First-principles data

transition-state theory on r2SCAN+rVV10 predicts that the reaction N-H* + Hf(NMe2)4 → N-Hf(NMe2)3* + HNMe2 (Hf(NMe2)4 = tetrakis(dimethylamido)hafnium) at a full inhibitor layer of pivalic acid (bound by tBuCOOH + NH2* → C5H9O2* + NH3; 3.4 per nm²) on a-Si₃N₄ slab terminated by NH₂ (4.3 nm⁻²) and NH (4.3 nm⁻²) (1.16 nm² cell, gas at 10 Pa) (remark: not checked against measurements; from a constrained structure, not a true saddle; its edge-sharing tetrahedra may be unusually reactive; one patch of a glass that a learned potential made; the final products' energy is unknown; the slab has a lower form; with estimated vibrations) has a log10 of the net turnover frequency in s⁻¹ at 150 °C, neglecting competing reactions of -108.4, a log10 of the net turnover frequency in s⁻¹ at 250 °C, neglecting competing reactions of -89.0 and a log10 of the net turnover frequency in s⁻¹ at 350 °C, neglecting competing reactions of -75.7.
transition-state theory on r2SCAN+rVV10 gives the reaction O-H* + ZrCl4 → O-ZrCl3* + HCl on amorphous SiO2 with 4.1 OH per nm² (1.45 nm² cell, gas at 10 Pa) (remark: this method missed its lab check on sticking probabilities; one patch of a glass that a learned potential made; the slab has a lower form) a log10 of the net turnover frequency in s⁻¹ at 150 °C, neglecting competing reactions of 4.2, a log10 of the net turnover frequency in s⁻¹ at 250 °C, neglecting competing reactions of 4.2, a log10 of the net turnover frequency in s⁻¹ at 350 °C, neglecting competing reactions of 4.1 and a log10 of the net turnover frequency in s⁻¹ at 450 °C, neglecting competing reactions of 3.9.
transition-state theory on optB88-vdW//r2SCAN+rVV10 gives the reaction [CH3S]* + Mo(CO)6 → [CH3S]Mo(CO)5* + CO at a full inhibitor layer of methanethiol (bound by MeSH + OH* → CH3S* + H2O; 4.5 per nm²) on a-Al₂O₃ slab with 7.2 surface OH per nm² (1.11 nm² cell, gas at 10 Pa) (remark: not checked against measurements; one patch of a glass that a learned potential made; the slab has a lower form; with estimated vibrations) a log10 of the net turnover frequency in s⁻¹ at 150 °C, neglecting competing reactions of -5.5, a log10 of the net turnover frequency in s⁻¹ at 250 °C, neglecting competing reactions of -4.4 and a log10 of the net turnover frequency in s⁻¹ at 350 °C, neglecting competing reactions of -3.6.
transition-state theory on rev-vdW-DF2//r2SCAN+rVV10 predicts that the reaction [C5H14NSi]* + SiH2(NEt2)2 → NEt2* + [C5H14NSi]SiH2(NEt2)* (SiH2(NEt2)2 = bis(diethylamino)silane) at a full inhibitor layer of (dimethylamino)trimethylsilane (bound by SiMe3(NMe2) → SiC5H14N* + ½ H2; 1.9 per nm²) on bare (0001) face of ruthenium (1.57 nm² cell, gas at 10 Pa) (remark: not checked against measurements; from a constrained structure, not a true saddle; the final products' energy is unknown; with estimated vibrations) has a log10 of the net turnover frequency in s⁻¹ at 150 °C, neglecting competing reactions of -39.5, a log10 of the net turnover frequency in s⁻¹ at 250 °C, neglecting competing reactions of -32.7 and a log10 of the net turnover frequency in s⁻¹ at 350 °C, neglecting competing reactions of -28.0.